GdGeNi (Pnma) was studied in r2SCAN, where its ΔH$_{f}$ equals -0.76 eV atom⁻¹.